Computed values

crystal; symmetry; experiment; method; remark; semilocal electron affinity [eV]; semilocal ionisation energy [eV]
tin monoxide(001) slab; Cmce; SnO (P4/nmm): electron affinity = 3.8 eV (printed film about 4 nm thick, UPS), ionisation energy = 4.65 eV (film, p-type, measured in air, photoelectron spectroscopy in air); r2SCAN+rVV10; -; 3.54; 5.18
MnO6Si2Zn(110) slab; C2/c; -; r2SCAN+rVV10; about 0.6 eV less on a face of like energy; 3.62; 5.83
calcium metagermanate(100) slab; P21/c; -; DFT (r2SCAN); -; 2.88; 6.95
AsInSeZn(11-20) slab; R3m; -; r2SCAN+rVV10; -; 4.55; 5.17